First-principles data

Crystal; Space group; Functional; ⟨d⟩ from the Ir site to its 6 NNs [angstrom]
monoclinic Li2AlIrO4; P2/m; DFT-HSE06; 2.060